Calculated properties

wurtzite GaN (space group P6₃mc), fluorine-arsenic pair (Fᵢ–As_N), charge 0, spin 1/2, about Cs symmetry, nucleus: Ga with 3 N at 1.90 to 1.92 Å and 1 As at 2.31 Å, 2.31 Å from the atom with the most spin by r2SCAN on HSE06 geometries (remark: this charge is never the stable one; the isotropic part lacks core polarization; in a test radical the isotropic part was over 25% off the all-electron value) -> A_iso(⁶⁹Ga) 73.2 MHz, ⁶⁹Ga anisotropic hyperfine parameter b (A∥ = a + 2b) 53.8 MHz